{"formula": "C1 Ge3 Si6", "sg": "Cm, No. 8", "case": "[001] axis strained uniaxially by -1.5%", "xc": "GGA-PBEsol", "cell volume per atom [Å³ per atom]": 19}